Compound & Space group & Case & Method & Remark & Result \\
\hline
osmium monosilicide & Pm-3m & freestanding [110]-oriented nanowire, 0.56 nm in diameter,, 8 atoms per unit cell, composition Os4Si4 & r2SCAN meta-GGA & not checked against measurements; magnetic here, unlike the bulk, perhaps spuriously & formation energy per atom relative to the parent bulk crystal at 0 K 1.497 eV atom⁻¹; excess energy per unit nominal surface area at 0 K 2.63 J m-2 \\
ditantalum silicide & I4/mcm & unsupported (110) film with a thickness of 0.73 nm, made, slab of 7 atomic layers cleaved to leave Ta 0.75 Å above the underlying Si plane on each face & r2SCAN meta-GGA & not checked against measurements & energy per atom relative to the bulk crystal at 0 K (excess atoms referenced to diamond-structure Si) 0.598 eV atom⁻¹; excess energy per unit nominal surface area at 0 K with diamond-structure silicon as the reference for surplus atoms 2.17 J m-2 \\
OsAl & Pm-3m & unsupported (100) film with a thickness of 1.05 nm, made, 7 atomic planes thick, aluminum outermost on each side & r2SCAN meta-GGA & not checked against measurements & excess energy with respect to bulk at 0 K with metallic aluminum as the reference for surplus atoms 0.149 eV atom⁻¹; excess energy per unit nominal surface area at 0 K with metallic aluminum as the reference for surplus atoms 0.93 J m-2 \\
ScAl & Pm-3m & unsupported (100) film with a thickness of 0.84 nm, made, 5 atomic planes thick, aluminum outermost on each side & r2SCAN meta-GGA & not checked against measurements & excess energy with respect to bulk at 0 K with metallic aluminum as the reference for surplus atoms 0.348 eV atom⁻¹; excess energy per unit nominal surface area at 0 K with metallic aluminum as the reference for surplus atoms 1.23 J m-2 \\
Ta2N & P-3m1 & free-standing 1.08 nm diameter [2-1-10] nanowire, 21 atoms per repeat, as Ta14N7 & RPBE on rescaled r²SCAN geometries & not checked against measurements & formation energy per atom relative to the parent bulk crystal at 0 K 0.810 eV atom⁻¹; excess energy per unit nominal surface area at 0 K 2.57 J m-2 \\
Os2Al3 & I4/mmm & free-standing 0.44 nm thick (110) film, 2 atomic layers & RPBE on rescaled r²SCAN geometries & not checked against measurements & formation energy per atom relative to the parent bulk crystal at 0 K 0.771 eV atom⁻¹; excess energy per unit nominal surface area at 0 K 1.94 J m-2 \\
titanium & P63/mmc & unsupported (0001) film with a thickness of 2.32 nm, made, thickness of 10 atomic planes & r2SCAN meta-GGA & not checked against measurements; magnetic here, unlike the bulk, perhaps spuriously & formation energy per atom relative to the parent bulk crystal at 0 K 0.185 eV atom⁻¹; excess energy per unit nominal surface area at 0 K 1.98 J m-2 \\
platinum dialuminide & Fm-3m & unsupported (110) film with a thickness of 0.83 nm, made, thickness of 4 atomic planes & r2SCAN meta-GGA & not checked against measurements & formation energy per atom relative to the parent bulk crystal at 0 K 0.380 eV atom⁻¹; excess energy per unit nominal surface area at 0 K 1.49 J m-2 \\
gold & Fm-3m & freestanding [110]-oriented nanowire, 2.3 nm in diameter,, 69-atom repeat unit & RPBE on rescaled r²SCAN geometries & not checked against measurements & formation energy per atom relative to the parent bulk crystal at 0 K 0.117 eV atom⁻¹; excess energy per unit nominal surface area at 0 K 0.59 J m-2 \\
palladium silicide & P-62m & unsupported (10-10) film with a thickness of 1.68 nm, made, slab of 21 atomic layers cleaved to leave Pd 0.34 Å above the underlying Si plane on each face & RPBE on rescaled r²SCAN geometries & not checked against measurements & formation energy per atom relative to the parent bulk crystal at 0 K 0.126 eV atom⁻¹; excess energy per unit nominal surface area at 0 K 1.17 J m-2 \\
TaAs & I41md & free-standing 2.34 nm thick (001) film, 16 atomic layers, unlike faces with the top one Ta-terminated & PBEsol on rescaled r²SCAN geometries & not checked against measurements; the relaxation wasn't fully converged & formation energy per atom relative to the parent bulk crystal at 0 K 0.219 eV atom⁻¹; excess energy per unit nominal surface area at 0 K 2.39 J m-2 \\
tantalum monocarbide & Fm-3m & freestanding [110]-oriented nanowire, 0.6 nm in diameter,, 8 atoms per unit cell, composition Ta4C4 & r2SCAN meta-GGA & not checked against measurements; magnetic here, unlike the bulk, perhaps spuriously & formation energy per atom relative to the parent bulk crystal at 0 K 1.507 eV atom⁻¹; excess energy per unit nominal surface area at 0 K 3.25 J m-2 \\
Al3Ti & I4/mmm & free-standing 3.21 nm thick (001) film, D022 structure, 15 atomic layers, both faces Al-terminated & r2SCAN meta-GGA & not checked against measurements & excess energy with respect to bulk at 0 K with metallic aluminum as the reference for surplus atoms 0.081 eV atom⁻¹; excess energy per unit nominal surface area at 0 K with metallic aluminum as the reference for surplus atoms 1.34 J m-2 \\
molybdenum disilicide & I4/mmm & unsupported (110) film with a thickness of 2.27 nm, made, thickness of 10 atomic planes & r2SCAN meta-GGA & not checked against measurements & formation energy per atom relative to the parent bulk crystal at 0 K 0.170 eV atom⁻¹; excess energy per unit nominal surface area at 0 K 2.30 J m-2 \\
W2N & I41/amd & free-standing 0.43 nm thick (100) film, 2 atomic layers & r2SCAN meta-GGA & not checked against measurements & formation energy per atom relative to the parent bulk crystal at 0 K 0.680 eV atom⁻¹; excess energy per unit nominal surface area at 0 K 1.94 J m-2 \\
diplatinum silicide & I4/mmm & freestanding [110]-oriented nanowire, 0.8 nm in diameter,, 18 atoms per unit cell, composition Pt12Si6 & r2SCAN meta-GGA & not checked against measurements & formation energy per atom relative to the parent bulk crystal at 0 K 0.869 eV atom⁻¹; excess energy per unit nominal surface area at 0 K 1.79 J m-2 \\
zirconium disilicide & Cmcm & unsupported (010) film with a thickness of 2.48 nm, made, slab of 16 atomic layers cleaved to leave Si 2.14 Å above the underlying Zr plane on each face & r2SCAN meta-GGA & not checked against measurements & energy per atom relative to the bulk crystal at 0 K (excess atoms referenced to diamond-structure Si) 0.178 eV atom⁻¹; excess energy per unit nominal surface area at 0 K with diamond-structure silicon as the reference for surplus atoms 2.11 J m-2 \\
rhenium & P63/mmc & unsupported (10-10) film with a thickness of 0.72 nm, made, slab of 6 atomic layers cleaved to leave Re 0.80 Å above the underlying plane on each face & r2SCAN meta-GGA & not checked against measurements & formation energy per atom relative to the parent bulk crystal at 0 K 0.801 eV atom⁻¹; excess energy per unit nominal surface area at 0 K 3.13 J m-2 \\
Cu3Al & Pmmn & freestanding [001]-oriented nanowire, 0.64 nm in diameter,, 12 atoms per axial period (Al3Cu9), setting with b longer than a & r2SCAN meta-GGA & not checked against measurements; partly reconstructed from the ideal cut & formation energy per atom relative to the parent bulk crystal at 0 K 0.931 eV atom⁻¹; excess energy per unit nominal surface area at 0 K 1.99 J m-2 \\
triniobium aluminide & Pm-3n & freestanding [100]-oriented nanowire, 0.42 nm in diameter,, 4 atoms per unit cell, composition AlNb3 & PBEsol on rescaled r²SCAN geometries & not checked against measurements & formation energy per atom relative to the parent bulk crystal at 0 K 2.826 eV atom⁻¹; excess energy per unit nominal surface area at 0 K 2.71 J m-2 \\
Al3Hf & I4/mmm & freestanding [110]-oriented nanowire, 1.28 nm in diameter,, D022, Al31Hf11 per repeat unit, i.e. 42 atoms & r2SCAN meta-GGA & not checked against measurements & excess energy with respect to bulk at 0 K with metallic hafnium as the reference for surplus atoms 0.628 eV atom⁻¹; excess energy per unit nominal surface area at 0 K with metallic hafnium as the reference for surplus atoms 1.90 J m-2 \\
dinickel silicide & Pnma & unsupported (100) film with a thickness of 1.23 nm, made, 30-layer slab, Ni-terminated on both sides, outermost Ni–Ni interlayer spacing 0.63 Å before relaxation & r2SCAN meta-GGA & not checked against measurements & formation energy per atom relative to the parent bulk crystal at 0 K 0.212 eV atom⁻¹; excess energy per unit nominal surface area at 0 K 1.97 J m-2 \\
AuAl2 & Fm-3m & free-standing 0.96 nm diameter [100] nanowire, 24 atoms per repeat, as Al16Au8 & PBEsol on rescaled r²SCAN geometries & not checked against measurements & formation energy per atom relative to the parent bulk crystal at 0 K 0.707 eV atom⁻¹; excess energy per unit nominal surface area at 0 K 1.51 J m-2 \\
Cu2Al3 & P-3m1 & freestanding [2-1-10]-oriented nanowire, 0.56 nm in diameter,, 7 atoms per unit cell, composition Al4Cu3 & PBEsol on rescaled r²SCAN geometries & not checked against measurements & excess energy with respect to bulk at 0 K with metallic copper as the reference for surplus atoms 0.955 eV atom⁻¹; excess energy per unit nominal surface area at 0 K with metallic copper as the reference for surplus atoms 1.48 J m-2 \\
Co & Fm-3m & free-standing 0.87 nm diameter [110] nanowire, 14 atoms per repeat & RPBE on rescaled PBEsol geometries & not checked against measurements & formation energy per atom relative to the parent bulk crystal at 0 K 0.666 eV atom⁻¹; excess energy per unit nominal surface area at 0 K 2.13 J m-2 \\
nickel & Fm-3m & unsupported (111) film with a thickness of 3 nm, made, thickness of 15 atomic planes & DFT (PBEsol) & not checked against measurements & formation energy per atom relative to the parent bulk crystal at 0 K 0.099 eV atom⁻¹; excess energy per unit nominal surface area at 0 K 2.30 J m-2 \\